DFT results

Q: What does r2SCAN on HSE06 geometries give for the C–F complex (C<sub>O</sub>–F<sub>O</sub>) in β-Ga<sub>2</sub>O<sub>3</sub> (charge 0, spin 1/2, on the O site with 3 Ga at a mean 1.91 Å and the O site with 3 Ga at a mean 1.87 Å, about C1 symmetry, nucleus: Ga with 1 C at 1.87 Å and 3 O at 1.87 to 1.90 Å, 1.87 Å from the atom with the most spin) (remark: this charge is never the stable one)?
A: The quadrupole coupling eQVzz/h of ⁶⁹Ga is -42.2 MHz and the net spin on the atom (in its Voronoi cell) is 0.010 electrons.

Task: estimate the HSE06 result for antisite Ga on the N sublattice (Ga<sub>N</sub>) in α-GaN (charge +3, spin 1/2, about Cs symmetry, nucleus: Ga with 4 N at 1.92 to 1.96 Å, 4.63 Å from the atom with the most spin, mean of 2 alike) (remark: this charge is never the stable one; the sign means little, as η is near 1).
Answer: quadrupole coupling eQVzz/h of ⁶⁹Ga 12.7 MHz and field-gradient asymmetry η 0.90

Task: estimate the DD-PBE0 on HSE06 geometries result for Ga on Ti's site in rutile TiO2 (P42/mnm) (charge +1, spin 1, about Cs symmetry, nucleus: Ga with 6 O at 1.93 to 2.02 Å, part of the defect, 2.02 Å from the atom with the most spin).
Answer: quadrupole coupling eQVzz/h of ⁶⁹Ga 5.51 MHz and net spin on the atom (in its Voronoi cell) -0.011 electrons

Q: What does HSE06 give for Hf on In's site next to interstitial O in InGaZnO4 (P2/m) (Ga and Zn ordered in rows, charge 0, spin 1/2, on the In site with 6 O at a mean 2.19 Å, about Cs symmetry, nucleus: Ga with 5 O at 1.87 to 2.16 Å, 4.45 Å from the atom with the most spin, mean of 2 alike) (remark: this charge is never the stable one)?
A: The quadrupole coupling eQVzz/h of ⁶⁹Ga is 10.9 MHz, the field-gradient asymmetry η is 0.14 and the net spin on the atom (in its Voronoi cell) is 0.000 electrons.